DFT results

ZnCrF6 [R-3] | HSE | net magnetization: 0.25 μ_B/atom
In₂SnSTe₂ [P3m1] | HSE | density of states N(E) averaged over approximately EF ± 0.2 eV: 0.057 states/eV per atom